Simulation summary

We ran r²SCAN on Ag on C's site in 4H-SiC in P63mc (on the 2b site with 4 Si neighbours at a mean 1.88 Å) (remark: this charge state isn't settled) and found that its r_min(Ag–Si), charge state q = -1 is 2.28 Å and its Δr(Ag) from the lattice site, q = -1 is 0.34 Å. We ran HSE06 on r²SCAN geometries on an O atom (bonded to 4 In; 3.48 Å from the defect) at interstitial H (charge +1; as a hydroxyl; nearest metals Zn at 2.3 Å, Zn at 2.4 Å, In at 2.6 Å, In at 2.6 Å and In at 2.8 Å) in amorphous phase of In-Ga-Zn-O with 3:1:2 cation stoichiometry (remark: such values missed their lab check; a learned potential made the glass) and found that its ¹⁷O C_Q is 2.54 MHz. We ran HSE06 on lead-doped Hf₀.₅Zr₀.₅O₂ in the polar Pca2_1 phase, Pb on 9.38% of cation sites with compensating V_O on 4.69% of O sites (mechanically free, single Zr₁₅Hf₁₄Pb₃O₆₁ SQS, monodomain, long axis as 1, polarization as 3, sign of P taken from the fluorite reference) (remark: not checked against measurements) and found that its d33 is -2.7 pm/V, its d31 is -3.6 pm/V, its d32 is -6.4 pm/V, its d15 is -9.3 pm/V, its d24 is 6.1 pm/V and its effective d33,f of a film clamped by its substrate, along c is -5.36 pm/V. We ran PBEsol with a finer k-mesh on r²SCAN+rVV10 geometries on a shorted metal-ferroelectric-metal structure of Pca2_1 HfO₂(001) with Pt(111) as top and bottom electrodes (8 cation monolayers, single-domain state, abrupt contacts to face-centred cubic Pt strained onto the film, P defined relative to centrosymmetric cubic fluorite) (remark: the same calculation in r2SCAN+rVV10 missed its lab check; the electrode is strained by up to 6.2%; an electrode reconstructed; includes any change in the interface's bonding) and found that its change in electron Schottky barrier height on polarization reversal (P away from minus toward the electrode) is -0.22 eV. When the Mo(EtBz)2/(CH₃)₂NNH₂ thermal ALD process for Mo on Mo(110) (doses: 10 Pa for 2 s then 100 Pa for 10 s, with 5 s purges, PhEt: ethylbenzene) is calculated with a mean-field microkinetic model on optB88-vdW//rev-vdW-DF2 (worse than guessing on published processes) (remark: this model missed its lab check; the model has no sink for the precursor's carbon, so any that stays limits growth; saturation is unsure, as dense layers rebuild the surface; no growth of Mo, with solid C favoured; that may be false, as this functional puts deposition too far uphill), the net areal density of Mo atoms added per cycle at 100 °C is 0.00 atoms/nm², the net areal density of Mo atoms added per cycle at 200 °C is 0.00 atoms/nm², the net areal density of Mo atoms added per cycle at 300 °C is 0.00 atoms/nm² and the net areal density of Mo atoms added per cycle at 400 °C is 0.00 atoms/nm². We ran scalar-relativistic LDA on an isolated pair of neutral N and Al atoms (lowest electronic state found, relative to the separate atoms) (remark: not checked against measurements) and found that its interaction energy at a separation of 0.07 Å is 11764.7 eV, its interaction energy at a separation of 0.1 Å is 6976.9 eV, its interaction energy at a separation of 0.125 Å is 4897.1 eV, its interaction energy at a separation of 0.15 Å is 3615.0 eV, its interaction energy at a separation of 0.2 Å is 2188.2 eV and its interaction energy at a separation of 0.25 Å is 1435.5 eV. We ran r²SCAN+rVV10 on the reaction WCl5 → WCl5* (between the inhibitors) at a full inhibitor layer of butanethiol (bound by BuSH → C4H9* + S* + ½ H2; 2.7 per nm²) on clean (110) surface of tungsten (1.48 nm² of surface per supercell) (remark: not checked against measurements; the inhibitors move aside, over an unknown barrier; the top may be a constrained point on the way into the layer) and found that its saddle-point energy relative to the isolated reactants is -1.33 eV. When cyclo-CCCH₂CH₂CCHCH₂CH₂ adsorbed on Ir(211) is calculated with rev-vdW-DF2, the q_ads (Bader) is -0.40 e, the work function change upon adsorption at one adsorbate per 1.09 nm² is -1.04 eV and the ω_max of the adsorbate (harmonic) is 3014 cm-1. We ran r²SCAN on Zn at the Si position in NiSi in Pnma and found that its net Bader charge of zinc is 0.33 e, its local magnetic moment on Zn is 0.0 μB, its trace of the relaxation volume tensor is 1.2 Å3, its shortest Zn-Ni interatomic distance is 2.38 Å and its shortest Zn-Si interatomic distance is 2.65 Å. When the reaction 2 NiAl(s) + AlH(CH3)2(g) → Ni2Al3(s) + 1/4 C(s) + 7/4 CH4(g) is calculated with r²SCAN+rVV10//rev-vdW-DF2 (remark: this method missed its lab check, putting depositions too far uphill), the reaction energy (electronic) is -2.14 eV, the free energy change of the reaction at 200 °C, 1 bar of each gas is -2.07 eV, the free energy change of the reaction at 300 °C, 1 bar of each gas is -2.08 eV and the free energy change of the reaction at 400 °C, 1 bar of each gas is -2.09 eV. We ran r²SCAN+rVV10 on the etch step (*Ge)2SiCl2 + Cl(g) → (*Ge)SiCl3 + *Ge• (Cl• breaking the Si-Ge back bond, from the Si side; once the site has reacted with 1 Cl2; Ge in place of two of the site's Si neighbours) on Si(100)-(2×1) passivated with one Cl per dimer atom (two per dimer) (periodic surface cell, 1.18 nm² in area) (remark: includes the strain of a crowded layer; without the halogen atom's spin-orbit coupling) and found that its change in zero-point energy on adsorption, before reaction is 0.01 eV. When an O atom (bonded to 4 In; 3.83 Å from the defect) at interstitial H (charge -1; as a hydroxyl; nearest metals Ga at 2.6 Å, Zn at 2.6 Å, Zn at 2.7 Å, In at 3.0 Å and Ga at 3.2 Å) in amorphous InGaZnO4 is calculated with LAK on r²SCAN geometries (remark: such values missed their lab check; a learned potential made the glass; it may ionize in a larger cell; metals trap two of the electrons, and in HSE06 such forms are almost never as stable as charge +1; includes a lasting rearrangement of the glass), the ¹⁷O C_Q is -1.65 MHz. When dissociative electron attachment to gas-phase FeH₂ yielding H⁻ and FeH is calculated with PBE0-D3(BJ)//ωB97X-D3(BJ) (remark: not checked against measurements), the reaction threshold energy from thermochemistry at 0 K is 2.18 eV. When gas-phase CClBrI₂ fragmenting into CBrI₂ and atomic chlorine is calculated with B2GP-PLYP-D3(BJ)//ωB97X-D3(BJ) (remark: not checked against measurements), the BDE at 0 K is 2.80 eV. We ran r²SCAN+rVV10 on the clean Al(111) surface after uptake of 7.3 N atoms/nm² (periodic surface cell, 0.83 nm² in area) (remark: a rebuilt layer, which a real surface needn't reach) and found that its mean Bader charge before modification of surface Al bonded to 1 N of the added atoms is 0.01 e, its average backbond length to Al before the modification for surface Al bound to 1 of the added N (intact backbonds only) is 2.833 Å and its average length of the unbroken Al–Al back bonds after surface modification, for surface Al atoms with 1 added N attached is 2.863 Å. We ran scalar-relativistic r²SCAN on a free pair of neutral chlorine and osmium atoms (sign convention: + for a positive Os end, state: lowest found) and found that its electric dipole moment μ(r = 1.3 Å) is 0.22 D, its electric dipole moment μ(r = 1.4 Å) is 0.22 D, its electric dipole moment μ(r = 1.5 Å) is 0.69 D, its electric dipole moment μ(r = 1.6 Å) is 0.70 D, its electric dipole moment μ(r = 1.8 Å) is 0.95 D and its electric dipole moment μ(r = 2 Å) is 1.54 D.